LAK with a full core hole on r2SCAN geometries predicts that an O atom (neighbours Ga at 1.77 Å (which has 4 O), Ga at 1.86 Å (4 O), In at 2.10 Å (5 O); 3.3 Å from the defect) at an O vacancy (charge +2; the missing O was bonded to 1 In and 2 Ga; nearest metals Ga at 2.1 Å, In at 2.2 Å, Ga at 2.4 Å, Zn at 3.0 Å and Ga at 3.0 Å) in non-crystalline InGaZnO4 formed by cooling at 270 kelvin per picosecond (remark: such values missed their lab check; a learned potential made the glass; includes a lasting rearrangement of the glass) has a chemical shift of the O K absorption edge onset vs. the same atom with the defect absent of -0.08 eV and a shift of the intensity-weighted mean energy of the O K-edge absorption vs. the same atom with the defect absent of -0.13 eV.